MoWS4 (Pmmn) | DFT (PBE) (remark: doubtful) | mean electron effective mass 0.66 electron masses
PbSnSi3Ge5 (P1) | DFT (PBEsol) (remark: doubtful: the gap is so narrow that the bands may be inverted) | mean electron effective mass 0.11 electron masses
Sn3Ge6Se2S4Te3 (Cm) | GLLB-SC | mean electron effective mass 0.21 electron masses
MgCaTe4 (P21/c) | DFT (PBE) (remark: doubtful) | mean electron effective mass 0.76 electron masses
Al2Ga3As4Sb (Imm2) | DFT (PBE) | mean electron effective mass 0.04 electron masses
GaInSe2 (P63mc) | DFT-LDA | mean electron effective mass 0.07 electron masses
CdGeBrCl5, sheet | DFT (PBE) | mean electron effective mass 2.48 electron masses
TeSeO6 (P21/c) | DFT (PBE) | mean electron effective mass 0.67 electron masses